Computed values

Crystal	Space group	System	Functional	Remark	Result	measured
anti-CdCl2-type diyttrium carbide(11-20) slab	-	9.0 Å thick	PBE	-	electronic DOS in a window of about ±0.2 eV centered on the Fermi energy 1.008 states/eV per atom	-
MnP-type platinum silicide	-	neutral antisite silicon on the platinum sublattice, 32-atom simulation cell, Pt-rich chemical potentials	LDA	doubtful: it includes the strain energy of another functional's geometry	defect formation enthalpy ΔH_f 4.30 eV	-
Sn12Si7Ge	Pm	-	PBEsol	-	average volume per atom 28.6 A^3/atom	-
In5NP3As(010) slab	Imm2	8.2 Å thick	PET-OMat-S (machine-learned potential)	-	surface energy γ 0.54 J m-2	-
NiPd2IrGe2	P4/nmm	-	LDA (VWN)	-	electronic DOS in a window of about ±0.4 eV centered on the Fermi energy 0.425 states/eV per atom	-
AlInSc2N4	P2/m	neutral indium vacancy, supercell size: 32 atoms, reference: pure elements	PET-OMat-S+D3(BJ) (machine-learned potential)	-	defect formation enthalpy ΔH_f 4.70 eV	-
WC-type VN	P-6m2	(11-20) surface, 5.4 Å film	PBE	-	electron work function 4.06 eV	VN (Fm-3m): work function 3.56 eV
Pb3Ge8Si3	Cm	-	PBE	-	mean separation ⟨d⟩ between lead and its 4 closest neighbors 2.818 Å	-